Simulation summary

When Nb substituting for Cu in CuPN2 (I-42d) (1 in 10) is calculated with r2SCAN meta-GGA, the total spin moment per cell is 4 Bohr magnetons and the largest atomic spin magnetic moment is 1.697 Bohr magnetons. We ran r2SCAN meta-GGA on the rhombohedral Cd2Zn2S3Te(11-20) surface (R3m) (4.0 Å thick film) and found that its surface energy per unit area is 0.22 J m-2.